DFT results

[HISS+SOC] CaLa2Pt2 [No. 127], (100) slab, 11.9 Å slab: calculated bandgap = 0.0 eV
[HSE12s] Rh2Y2Zn [No. 15], (100) slab, 19.1 Å slab: calculated bandgap = 0.0 eV
[LDA] SnV4W [No. 65]: calculated bandgap = 0.0 eV
[HSEsol] 12H polytype of CdI2 [No. 164], nanosheet, 3 layers thick: calculated bandgap = 3.2 eV; vs measured: bulk CdI2 (phase not stated): band gap = 3.48 eV